DFT results

CdTe (cadmium telluride) (space group No. 216) (isotropic in-plane tensile strain, (111) orientation, out-of-plane lattice spacing optimized) was studied in DFT-r2SCAN, where its lowest phonon frequency (over a small supercell's wavevectors without the translations, negative if imaginary, at 10% biaxial strain) equals 0.97 THz and its lowest phonon frequency (over a small supercell's wavevectors without the translations, negative if imaginary, at 14% biaxial strain) equals 0.30 THz.
Within DFT-r2SCAN, Si2N2O (disilicon dinitride oxide) (space group No. 36) (sinoite, cell setting a > b > c, stretched along [100] with the remaining stresses relaxed) (remark: past the first instability in r2SCAN) is found to have a lowest phonon frequency (over a small supercell's wavevectors without the translations, negative if imaginary, at 30% tensile strain) of -7.16 THz.
Be (beryllium) (space group No. 194) (under uniaxial tension along [2-1-10], all other stress components relaxed) was studied in DFT-r2SCAN, where its lowest phonon frequency (over a small supercell's wavevectors without the translations, negative if imaginary, at 12.5% tensile strain) equals 5.75 THz.
Within DFT-r2SCAN, PtCoO2 (space group R-3m) (delafossite structure, in shear on (0001) along [01-10], other stresses relaxed) is found to have a lowest phonon frequency (over a small supercell's wavevectors without the translations, negative if imaginary, at 35% shear strain) of 1.72 THz.